DFT results

Q: What does r2SCAN0 give for trigonal AlGaN2 (P3m1) (P3m1 atomic arrangement with 12% mixed pairs) (remark: doubtful: it includes the strain energy of another functional's geometry)?
A: The energy relative to the P3m1 order with 25% unlike pairs is -0.493 meV/atom.

Task: estimate the MACE-MPA-0 (machine-learned potential) result for monoclinic Ca2Pd2GaSn3 (Cm) (under 0.5 GPa pressure).
Answer: volume 22 Å³ per atom

Task: estimate the vdW-DF3-opt2 result for tetragonal CoGa2 (P4/mmm).
Answer: calculated band gap 0.0 eV

Q: What does MACE-MPA-0 (machine-learned potential) give for monoclinic Fe4Ga5Si3 (C2)?
A: The volume is 15 Å³ per atom.

Task: estimate the mBEEF result for TiP-type HfAs ((0001) in-plane biaxial strain of +3%, no out-of-plane cell relaxation).
Answer: density of states within about 0.2 eV of the Fermi level 0.331 states/eV per atom

Q: What does r2SCAN meta-GGA give for orthorhombic Pb4SiGe3 (Pmm2)?
A: The density is 7.379 g/cm³, the mean distance to the nearest neighbour is 2.694 Å, the lattice constant a is 3.816 Å, the lattice constant b is 3.969 Å, the lattice constant c is 15.97 Å and the mean distance from the Pb site to its 4 nearest neighbours is 3.139 Å.

Task: estimate the DFT (PBEsol) result for SrMgSn2Se4 (Imma) (Imma order with 62% unlike pairs).
Answer: energy of formation -1.0 eV per atom

Experimentally, unstrained Cu0.75Ni0.25 (alloy, Fm-3m) has a band gap of 0 eV (metallic, no gap).
Q: What does OFR2 give for NiCu3 (Pmm2) (on the lattice of AuCu3)?
A: The calculated band gap is 0.0 eV.

Task: estimate the LAK result for MoRh3Pt4 (I4/mmm).
Answer: energy of formation -0.2 eV per atom

Task: estimate the HSE06 hybrid DFT result for orthorhombic Nb2Pd4InGa (Pmmm) (shear strain of +4.5% between the [001] and [100] directions).
Answer: calculated band gap 0.0 eV

Task: estimate the r2SCAN0 result for tetragonal BiFeO3 (P4mm).
Answer: calculated band gap 4.3 eV

Task: estimate the r2SCAN meta-GGA result for tetragonal Ge7Si (P-4m2) (+2% [100] uniaxial strain, lateral dimensions fixed).
Answer: lowest optical phonon at the zone centre (negative if imaginary) 76.56 cm⁻¹

Measurements on ZrO2 (phase not stated) find a band gap of 5.8 eV (gate oxide).
Q: What does HSEsol give for ZrO2 (P3121) (on the lattice of TiO2)?
A: The calculated band gap is 6.2 eV.

Task: estimate the PBEsol+SOC result for tetragonal SrCrF4 (I4/mcm) (FM).
Answer: net moment 0.7 μB per atom

Q: What does DFT-LDA give for trigonal Pb7Bi2 (P-31m) ((0001) in-plane biaxial strain of -2.4%, no out-of-plane cell relaxation) (remark: doubtful: the k-mesh, or the interpolation on it, may be too coarse)?
A: The density of states within about 0.2 eV of the Fermi level is 0.591 states/eV per atom, the energy relative to the unstrained cell is 12.20 meV/atom and the mean in-plane stress, positive in tension is -3.080 GPa.

Task: estimate the MACE-MPA-0 (machine-learned potential) result for monoclinic Cu2CdSnSeTe3 (Cm).
Answer: energy of formation -0.3 eV per atom